Calculated properties

With r2SCAN, we obtain for a C dangling bond (backed by three Si, a C adatom on the hollow site) with added H near the interface of SiO2 on the polar faces of 4H-SiC (model 3) (0.4 Å deep in amorphous SiO2 measured from interface 1, SiO2 on the (0001) Si face of 4H-SiC) (remark: one site in one model; one charge is only metastable; a lower structure may be missing; the same calculation in HSE06 missed its lab check) an E(0/-1) − EV in terms of the 4H-SiC valence band edge of 2.97 eV.